DFT results

Be3ZnTe4 (space group #156) was studied in r2SCAN+rVV10, where its density ρ equals 5.25 g/cm³, its decomposition energy (negative if stable) equals 29 meV atom⁻¹ and its cohesive energy (E_coh) equals 3.37 eV per atom.

W4V8Hf7PtO48 (space group #1) was studied in r2SCAN, where its density ρ equals 4.81 g/cm³ and its decomposition energy (negative if stable) equals 23 meV atom⁻¹.

Ir2Be (space group P-3m1) was studied in r2SCAN+rVV10, where its density ρ equals 17.53 g/cm³, its decomposition energy (negative if stable) equals 234 meV atom⁻¹, its cohesive energy (E_coh) equals 6.50 eV per atom and its density of states at the Fermi energy equals 0.60 per eV per atom.

magnesium antimonate (space group #136) was studied in r2SCAN, where its density ρ equals 5.98 g/cm³ and its cohesive energy (E_coh) equals 4.57 eV per atom. In the lab, it shows a density of 5.7 g/cm³ (bystromite).

Within r2SCAN, Ir5ScAs (space group #123) is found to have a density ρ of 16.63 g/cm³, a decomposition energy (negative if stable) of 168 meV atom⁻¹, a cohesive energy (E_coh) of 6.43 eV per atom and a density of states at the Fermi energy of 0.70 per eV per atom.

MgCa2Si2 (space group #127) was studied in r2SCAN, where its density ρ equals 2.27 g/cm³, its decomposition energy (negative if stable) equals 87 meV atom⁻¹, its cohesive energy (E_coh) equals 3.50 eV per atom and its density of states at the Fermi energy equals 0.46 per eV per atom.

AlB2-type chromium diboride was studied in PBEsol, where its density ρ equals 5.45 g/cm³, its decomposition energy (negative if stable) equals 80 meV atom⁻¹ and its density of states at the Fermi energy equals 0.51 per eV per atom. Experimentally, it has a density of 5.22 g/cm³ (pycnometry).

RhPdTe4 (space group #14) was studied in r2SCAN+rVV10, where its density ρ equals 8.48 g/cm³, its decomposition energy (negative if stable) equals 30 meV atom⁻¹, its cohesive energy (E_coh) equals 3.77 eV per atom and its density of states at the Fermi energy equals 0.55 per eV per atom.

Al2W5B4 (space group #71) was studied in r2SCAN, where its density ρ equals 13.33 g/cm³, its decomposition energy (negative if stable) equals 25 meV atom⁻¹, its cohesive energy (E_coh) equals 6.83 eV per atom and its density of states at the Fermi energy equals 0.30 per eV per atom.

Within r2SCAN, Nb5Si3P (space group #193) is found to have a density ρ of 6.86 g/cm³, a decomposition energy (negative if stable) of 100 meV atom⁻¹, a cohesive energy (E_coh) of 6.20 eV per atom and a density of states at the Fermi energy of 0.57 per eV per atom.

Bi3Ba7KSe3 (space group #146) was studied in r2SCAN+rVV10, where its density ρ equals 5.73 g/cm³, its decomposition energy (negative if stable) equals 57 meV atom⁻¹ and its cohesive energy (E_coh) equals 3.88 eV per atom.

Ti3CsO6 (space group #63) was studied in r2SCAN, where its density ρ equals 3.75 g/cm³, its decomposition energy (negative if stable) equals 30 meV atom⁻¹ and its cohesive energy (E_coh) equals 6.27 eV per atom.

tungsten silicide (space group #21) was studied in r2SCAN, where its density ρ equals 9.94 g/cm³, its cohesive energy (E_coh) equals 6.04 eV per atom and its density of states at the Fermi energy equals 0.024 per eV per atom. Experiment gives WSi2 (I4/mmm) a density of 9.8 g/cm³.

rhombohedral diantimony tritelluride (space group #166) was studied in r2SCAN+rVV10, where its density ρ equals 6.33 g/cm³, its decomposition energy (negative if stable) equals -36 meV atom⁻¹ and its cohesive energy (E_coh) equals 2.75 eV per atom. Measurements on it find a density of 6.5 g/cm³ (300 K) and a cohesive energy of 2.53 eV per atom (heats of formation).

CrTi2O6 (space group Cmmm) was studied in r2SCAN, where its density ρ equals 4.44 g/cm³, its decomposition energy (negative if stable) equals 37 meV atom⁻¹, its cohesive energy (E_coh) equals 6.23 eV per atom and its density of states at the Fermi energy equals 0.14 per eV per atom.

Within r2SCAN+rVV10, SnCdLi2Se4 (space group #121) is found to have a density ρ of 4.54 g/cm³, a decomposition energy (negative if stable) of -18 meV atom⁻¹ and a cohesive energy (E_coh) of 3.27 eV per atom. When SnCdLi2Se4 (orthorhombic) is measured, the density is 4.511 g/cm³ (calculated from X-ray cell).

Within r2SCAN, Sc2Te (space group #62) is found to have a density ρ of 5.08 g/cm³, a decomposition energy (negative if stable) of -7 meV atom⁻¹, a cohesive energy (E_coh) of 4.37 eV per atom and a density of states at the Fermi energy of 0.80 per eV per atom.

Within r2SCAN+rVV10, Li31ZnO(CN2)15(OH) (space group #8) is found to have a density ρ of 1.65 g/cm³, a decomposition energy (negative if stable) of 20 meV atom⁻¹ and a cohesive energy (E_coh) of 4.81 eV per atom.

Within r2SCAN, GdCsO2 (space group #194) is found to have a density ρ of 7.01 g/cm³, a decomposition energy (negative if stable) of -50 meV atom⁻¹ and a cohesive energy (E_coh) of 5.41 eV per atom.

Al2Co4Be2O11 (space group #15) was studied in PBEsol, where its density ρ equals 4.97 g/cm³ and its decomposition energy (negative if stable) equals 121 meV atom⁻¹.

BiNb (space group #82) was studied in r2SCAN, where its density ρ equals 9.52 g/cm³, its decomposition energy (negative if stable) equals 95 meV atom⁻¹, its cohesive energy (E_coh) equals 4.32 eV per atom and its density of states at the Fermi energy equals 0.47 per eV per atom.

Within r2SCAN+rVV10, ordered GeSe0.25S0.75 (space group #2) is found to have a density ρ of 4.44 g/cm³, a decomposition energy (negative if stable) of 27 meV atom⁻¹ and a cohesive energy (E_coh) of 3.78 eV per atom.

Pd2Ru2Ti3 (space group #139) was studied in r2SCAN, where its density ρ equals 8.97 g/cm³, its decomposition energy (negative if stable) equals 26 meV atom⁻¹, its cohesive energy (E_coh) equals 5.71 eV per atom and its density of states at the Fermi energy equals 0.43 per eV per atom.

ThCa26C27Se9 (space group #156) was studied in B3LYP, where its density ρ equals 3.12 g/cm³ and its decomposition energy (negative if stable) equals 105 meV atom⁻¹.